With DD-PBE0 on HSE06 geometries, we obtain for Cl on O's site in monoclinic ZrO2 (P21/c) (charge 0, spin 1/2, on the O site with 3 Zr at a mean 2.09 Å, about C1 symmetry, nucleus: Zr with 7 O at 2.06 to 2.28 Å, 3.12 Å from the atom with the most spin) (remark: hardly checked against measurements for such a metal; the orbital term is left out, and may be large; the isotropic part lacks core polarization) a ⁹¹Zr anisotropic hyperfine coupling constant b (A∥ = a + 2b) of -6.67 MHz.